Computed values

the aqueous cleavage of the Hf-O bond of HfF3-OSi(OH)3 (a cluster model of a silicate of Hf) by F⁻, 3 further explicit waters, etchant at 1 mol/L, a path on which the metal first binds the new group
functional: B3LYP-D4/C-PCM
remark: this method missed its lab check; the metal has fewer neighbors than in many solids, so may react far more easily than its film; the metal may hold too few waters; ωB97M-V's barriers on metals are below measured ones; forms with a further bridge, which can be much lower, were left out
rise in G at 25 °C evaluated between the same two points as the ωB97M-V barrier: 68.0 kJ/mol

Al(Me-amd)Cl₂* on mixed Al/Rh-terminated RhAl(110), Me-amd: N,N'-dimethylacetamidinate
functional: rev-vdW-DF2
remark: this method missed its lab check on binding energies
harmonic free energy of adsorption at 10 Pa and 200 °C: -0.20 eV
harmonic free energy of adsorption at 10 Pa and 300 °C: 0.13 eV